First-principles data

crystal & space group & case & functional & remark & Hf-177 isotropic HFCC [MHz] & ¹⁷⁷Hf dipolar HFC A$_{dip}$ (A∥ = A$_{iso}$ + 2A_dip) [MHz] \\
\hline
monoclinic HfO2 & P21/c & Si on Hf's site next to Sn on Hf's site, charge +1, spin 1/2, about C1 symmetry, nucleus: Hf with 7 O at 2.02 to 2.31 Å, 2.14 Å from the atom with the most spin & PBEsol on HSE06 geometries & the isotropic part lacks core polarization & -12.3 & -0.16 \\